DFT results

GGA-PBEsol gives the (100) surface of Ca-Rh-Cu compound Ca3RhCu (space group Pmmn) (t_film = 12.6 Å) a workfunction of 3.04 eV. r²SCAN gives the (10-10) surface of SrPt2Ge (strontium platinum germanide) (space group P63/mmc) (t_film = 11.3 Å) a workfunction of 3.86 eV.